compound, symmetry, case, method, E_vac − EF [eV]
Rh2NiAl4 intermetallic, No. 166, "(10-11) slab, 14.1 Å thin film", DFT-r2SCAN, 4.16
Ru2CuAl3, -, "(010) film, about 12 Å thick ({110} on the underlying cubic axes)", rMS-RPBEl, 4.69